1. Aurivillius-phase SrBi₂Ta₂O₉ (Cmc2₁), iron at the tantalum position: r²SCAN (remark: this charge state isn't settled) distance from the Fe atom to its nearest neighbour, O (charge +3) 1.75 Å, displacement of the Fe atom from the lattice site (charge +3) 0.32 Å, distance from the Fe atom to its nearest neighbour, O (charge +2) 1.79 Å, displacement of the Fe atom from the lattice site (charge +2) 0.37 Å
2. ordered Hf₀.₅Zr₀.₅O₂ (P2₁), iron in an interstitial position, ordered alloy: DD-RSH-CAM (remark: this charge state isn't settled) distance from the Fe atom to its nearest neighbour, O (charge -1) 1.98 Å, distance from the Fe atom to its nearest neighbour, O (charge -2) 2.08 Å
3. rhombohedral YOF (R-3m), Fe on Y's site: r²SCAN distance from the Fe atom to its nearest neighbour, O (charge -3) 1.95 Å, displacement of the Fe atom from the lattice site (charge -3) 1.15 Å